{"compound": "Br6 Cs2 Cu1 Hg1", "space_group": "No. 139", "method": "r2SCAN+rVV10", "total magnetic moment per atom [Bohr magnetons per atom]": 0.00}
{"compound": "Pd4 Sn1 Ti3", "space_group": "No. 51", "method": "r2SCAN", "total magnetic moment per atom [Bohr magnetons per atom]": 0.00}
{"compound": "Mn1 V5", "space_group": "No. 74", "method": "r2SCAN", "total magnetic moment per atom [Bohr magnetons per atom]": 0.00}
{"compound": "Ir1 Rh1 Y4", "space_group": "No. 15", "method": "r2SCAN", "total magnetic moment per atom [Bohr magnetons per atom]": 0.08}